Calculated properties

compound; space group; case; theory; result
Ti4Tc4Si7 (titanium technetium silicide); I4/mmm; (310) surface; r²SCAN; surface energy γ 1.89 J/m^2
Tl2GaCl9 (thallium gallium chloride); C2221; -; r2SCAN+rVV10; incompressibility 9 GPa
SrAgSi (strontium silver silicide); P-6m2; -; PBEsol; "volumetric mass density 5.22 g/cm³; energy above the convex hull of competing phases 83 meV per atom; DOS(EF) 0.44 per eV per atom"
La9Si6O26; P3; -; r²SCAN; incompressibility 93 GPa